thermal ALD of RuAl on Al-terminated RuAl(100) from Ru(acac)3, then AlH3(N(CH3)3), doses: 10 Pa for 2 s then 100 Pa for 10 s, with 5 s purges, acac: acetylacetonate by a mean-field microkinetic model on optB88-vdW//rev-vdW-DF2 (worse than guessing on published processes) (remark: this model missed its lab check; the model has no sink for the precursor's carbon, so any that stays limits growth; some by-products' volatility is assumed; saturation is unsure, as dense layers rebuild the surface; the cycles deposit an excess of the co-reactant's metal, off the film's composition; the amount may depend on the film's assumed reach; the co-reactant alone keeps depositing its own metal) → net growth per cycle of aluminum at a deposition temperature of 400 °C 66000 atoms/nm², net growth per cycle of ruthenium at a deposition temperature of 400 °C 6.8 atoms/nm²
bixbyite In2O3 in Ia-3, F on O's site next to Mg on In's site, charge +1, spin 1/2, on the In site with 6 O at a mean 2.18 Å, about C1 symmetry by HSE06 → total net spin on fluorine atoms 0.00 electrons, total net spin on indium atoms -0.03 electrons, total net spin on magnesium atoms 0.00 electrons, total net spin on oxygen atoms 1.03 electrons
aqueous reaction of HF with Hf(OH)$_3$-NH$_2$ (a model cluster for the oxidised surface of hafnium nitride) that breaks the Hf–N bond, 3 additional explicit waters, etchant concentration 1 mol/L, via initial coordination of the entering group to the metal by LC-ωPBE-D3(BJ)/SMD//B3LYP-D4 (remark: this method missed its lab check; the metal has fewer neighbors than in many solids, so may react far more easily than its film; the metal may hold too few waters; ωB97M-V's barriers on metals are below measured ones) → Gibbs energy of activation at 25 °C taken as the largest increase from the reactants or any preceding minimum 60.8 kJ mol⁻¹, log10 of the per-bond transition state theory rate in s⁻¹ at 25 °C in 1 M etchant 2.1
two-dimensional SnSe monolayer with the SnS-type lattice, biaxial strain of +1%, optimized from a polar starting geometry by r2SCAN+rVV10 (remark: not checked against measurements) → minimum Sn–Se distance for 5-fold coordinated Sn 2.69 Å, maximum Sn-Se distance for Sn with 5 neighbors 3.41 Å
a-SiO$_2$ (4.1 OH/nm²), reaction O-H* + MoO2Cl2 → O-MoO2Cl* + HCl at a full inhibitor layer of methanesulfonic acid (bound by MeSO3H + OH* → CH3SO3* + H2O; 3.4 per nm²), 1.45 nm² surface unit cell by ωB97M-V//r2SCAN+rVV10 (remark: not checked against measurements; one patch of a glass that a learned potential made; the slab has a lower form) → saddle-point energy relative to the isolated reactants 1.42 eV, activation barrier from the adsorbed state 2.10 eV, adsorbed-product state energy with respect to the isolated reactants 0.16 eV, reaction energy between isolated reactants and isolated products 0.50 eV
gaseous NiHI, name: hydridoiodonickel by r2SCAN-D4//ωB97X-D3(BJ) (remark: the singlet is spin-contaminated, so the true gap may differ much; an electronic state is unsure) → E$_{el}$(S = 0) − E$_{el}$(S = 1) 0.43 eV
homogeneous gas reaction in which SiH$_2$Cl$_2$ and AlI$_3$ swap ligands to yield SiHCl$_2$I and AlHI$_2$ by PW6B95-D3(BJ)//ωB97X-D3(BJ) (remark: not checked against measurements) → H(products) − H(reactants) at 298 K 64.6 kJ mol⁻¹
surface reaction cyclo[C(CHCH$_2$)CCCHCH](ads) → cyclo[C(CHCH)CCCHCH](ads) + H(ads) on Ru(10-15) by RPBE//rev-vdW-DF2 → transition-state energy relative to the adsorbed reactant 1.00 eV
Si–N bond cleavage by aqueous H$_2$F$_3$⁻ in the silicon nitride cluster model Si(NH$_2$)$_3$-N(SiH$_3$)$_2$, associative pathway, 3 additional explicit waters, etchant concentration 1 mol/L by PBE0-D3(BJ)/SMD//B3LYP-D4 (remark: this method missed its lab check; the change with temperature is unreliable; probably overstates the barrier, as another protonated group would leave first; ωB97M-V's Si-N barriers are far below those from measured etch rates) → log10 of the per-bond transition state theory rate in s⁻¹ at 80 °C in 1 M etchant 1.6
bare Cu(110) slab, inhibitor layer of butanethiol (bound by BuSH → C4H9S* + ½ H2), 1.08 nm² surface unit cell by optB88-vdW//r2SCAN+rVV10 (remark: r2SCAN+rVV10 missed its lab check on layers' densities and losses) → θ$_{sat}$, until sites run out or further molecules gain over 1.4 eV less than the first 5.6 molecules per nm²
t-phase HfO$_2$ (P42/nmc) with 12.5% Y (cation-site basis) and 3.12% compensating O vacancies (O-site basis), cell and ions relaxed to zero stress, single Hf$_{28}$Y$_4$O$_{62}$ SQS cell by HSE06 on r2SCAN+rVV10 geometries (remark: not checked against measurements; the tetragonal cell is distorted, and is tetragonal only on average) → theoretical band-gap energy (counting any defect levels) 6.02 eV
cubic O$_3$Y$_2$, aluminum dopant on an yttrium site, Wyckoff 8a site, 6-fold coordinated by O, mean neighbour distance 2.28 Å by r2SCAN (remark: this charge state isn't settled; may be far off, from a poor partition) → Bader charge of the Al atom in charge state -1 2.58 e
a-InGaZnO (In:Ga:Zn = 1:1:4), O atom (neighbours Ga at 1.83 Å (which has 4 O), Zn at 2.00 Å (4 O), Ga at 2.07 Å (5 O), Zn at 2.07 Å (5 O)), defect-free, quenched sample 2, rearranged to a lower-energy structure, broadened by 1 eV, energy axis aligned to the experimental ZnO peak by LAK with a full core hole on r2SCAN geometries (remark: such values missed their lab check; a learned potential made the glass) → rising-edge energy at 0.25 Mb in the O K-edge absorption spectrum 532.60 eV, centre of gravity of the oxygen K-edge X-ray absorption spectrum over 528–548 eV 538.85 eV, 1st peak energy in O K-XANES (of 3 peaks) 534.7 eV, O K-edge NEXAFS peak energy (2nd peak out of 3) 541.0 eV, O K-edge absorption peak energy (3rd of 3 peaks) 545.1 eV
monoclinic HfO$_2$, chromium dopant on a hafnium site, charge +2, spin 1, about C1 symmetry, nucleus: Cr with 6 O at 1.65 to 2.18 Å, part of the defect and with the most spin by r2SCAN on HSE06 geometries (remark: a lower, rearranged state exists) → ∫(ρ↑ − ρ↓) dV over the atom's Voronoi cell 1.121 electrons
H-covered AlN(0001)-2×2 with N adatoms, neutral P atom on N's site, 1.00 nm² surface cell by r2SCAN+rVV10 (remark: its k-points omit Γ, so the gap may be too wide) → highest occupied level of the slab (with P in the fourth atomic layer, relative to vacuum) -5.69 eV, lowest unoccupied level of the slab (with P in the fourth atomic layer, relative to vacuum) -2.00 eV, highest occupied level of the slab (with P in the sixth atomic layer, relative to vacuum) -5.95 eV, lowest unoccupied level of the slab (with P in the sixth atomic layer, relative to vacuum) -1.98 eV
H interstitial in 1:2:1 (In:Ga:Zn) amorphous In-Ga-Zn oxide, sample #7, 171 atoms by r2SCAN + transition-state theory (remark: a learned potential made the glass; the activation energy is too high, to judge by measurements) → activation energy of the defect diffusion coefficient, charge +1, 100–400 °C 1.19 eV, Arrhenius pre-exponential of the diffusivity as log10(D$_0$ in cm²/s), q = +1, T = 100–400 °C -1.6